DFT results

compound	case	functional	remark	energy of solution with corundum consumed and monoclinic HfO2 released [eV per Al]
vacuum-separated HfO2 (101) slab containing 6 cation planes and constructed from the tetragonal structure (space group P42/nmc)	indexed on a 3.6 × 3.6 × 5.2 Å cell, with 2 H2O taken up on each face, doped with 2 Al for Hf and 1 O vacancy per 45 Å² cell, dopants in the second cation layer at the face with the lower vacuum level before doping	PBEsol on r2SCAN+rVV10 geometries	not checked against measurements; includes the doped film's leaving its phase	0.495